{"compound": "cesium hydride (CsH)", "space_group": "P6_3/mmc, #194", "method": "r2SCAN+D4", "static relative permittivity": 7.2}
{"compound": "Rh2As2SeS", "space_group": "P2_1, #4", "method": "evGW0@PBEsol", "computed bandgap [eV]": 1.70}